First-principles data

low-density a-InGaZnO4 (ρ = 5.24 g/cm³), O atom (bonded to 1 In, 1 Ga and 1 Zn; 3.32 Å from the defect) at an O vacancy holding one H (charge -1; as H on metal; the missing O was bonded to 2 In and 2 Zn; nearest metals In at 1.7 Å, Zn at 1.8 Å, In at 2.1 Å, Zn at 2.3 Å and Ga at 3.4 Å) | HSE06 on r2SCAN geometries (remark: such values missed their lab check; a learned potential made the glass; it may ionize in a larger cell; metals trap two of the electrons, and in HSE06 such forms are almost never as stable as charge +1) | ¹⁷O quadrupole coupling C_Q (eQV_zz/h): -5.11 MHz